DFT results

Q: What does DFT (PBEsol) give for tetragonal ordered MnIn0.5Al0.5 (space group No. 123)?
A: The bulk modulus is 132 GPa.